Calculated properties

When a (107)-oriented surface of Fe<sub>3</sub>Pd<sub>4</sub> (space group I4/mmm) (slab: large) is calculated with r2SCAN, the F adsorption energy (r2SCAN) is -1.024 eV. We ran r2SCAN on a (0001)-oriented surface of MnAl<sub>5</sub> (space group P-62m) and found that its F adsorption energy (r2SCAN) is -1.399 eV. We ran r2SCAN on the (110) surface of TiNiZn2 (space group F-43m) and found that its F adsorption energy (r2SCAN) is -2.016 eV.